compound  symmetry  method  result
La2MnInS5  Cmc21, orthorhombic  r²SCAN  minimum Mn–S interatomic distance 2.35 Å; minimum In–S interatomic distance 2.75 Å; minimum La–S interatomic distance 2.93 Å
Ag2BeSiSe4  I-4, tetragonal  r²SCAN  minimum Be–Se interatomic distance 2.24 Å; minimum Si–Se interatomic distance 2.29 Å; minimum Ag–Se interatomic distance 2.65 Å